At the PBEsol level, GaAl$_3$O$_6$ (R3) (-1.5% biaxial strain in the (11-20) plane) (remark: doubtful) shows a direction-averaged hole mass m$_h$ (harmonic mean) of 1.681 m_e.

At the GFN1-xTB (tight binding) level, pseudobrookite-type magnesium dititanate (+2% biaxial strain in the (100) plane) shows a direction-averaged hole mass m$_h$ (harmonic mean) of 0.753 m_e, a strain energy of 4.133 meV atom⁻¹ and a mean biaxial stress (tension positive) of 3.241 GPa.

At the LDA level, tin(II) oxide (SnO) (Pmn2$_1$) (-1% biaxial strain in the (010) plane) shows a direction-averaged hole mass m$_h$ (harmonic mean) of 0.801 m_e, a strain energy of 1.006 meV atom⁻¹ and a mean biaxial stress (tension positive) of -0.921 GPa.

At the r2SCAN level, Ba3ZrTi2O9 (P4/mmm) (remark: doubtful) shows a direction-averaged hole mass m$_h$ (harmonic mean) of 1.314 m_e.

At the PBEsol level, CaCu$_2$O$_4$ (I4$_1$/a) (-4.5% biaxial strain in the (001) plane) (remark: doubtful) shows a direction-averaged hole mass m$_h$ (harmonic mean) of 3.285 m_e.

According to LDA, ScIn$_2$GaN$_4$ (Cm) (-1% biaxial strain in the (001) plane) (remark: doubtful) has a direction-averaged hole mass m$_h$ (harmonic mean) of 1.110 m_e.

At the revPBE level, YSc4In3N8 (Pm) (+2% biaxial strain in the (001) plane, other dimensions held) shows a direction-averaged hole mass m$_h$ (harmonic mean) of 0.540 m_e.

At the LDA level, WMoS$_3$Se (P3m1) shows a direction-averaged hole mass m$_h$ (harmonic mean) of 0.734 m_e.

At the r2SCAN level, HfZr3O8 (P-4m2) (remark: doubtful) shows a direction-averaged hole mass m$_h$ (harmonic mean) of 1.566 m_e.

According to rev-vdW-DF2, HfTiO4 (P-421m) has a direction-averaged hole mass m$_h$ (harmonic mean) of 2.195 m_e.

At the r2SCAN level, Ge$_2$Si (I$\bar{4}$m2) (+2% biaxial strain in the (110) plane, other dimensions held) shows a direction-averaged hole mass m$_h$ (harmonic mean) of 0.104 m_e, a strain energy of 9.304 meV atom⁻¹ and a mean biaxial stress (tension positive) of 3.478 GPa.

According to PBEsol, Y$_5$GaN$_6$ (P$\bar{6}$m2) has a direction-averaged hole mass m$_h$ (harmonic mean) of 0.304 m_e, a Voigt–Reuss–Hill shear modulus of 43.75 GPa, a Young's modulus (Voigt–Reuss–Hill average) of 118.6 GPa and a Voigt-Reuss-Hill Poisson ratio ν$_{VRH}$ of 0.356.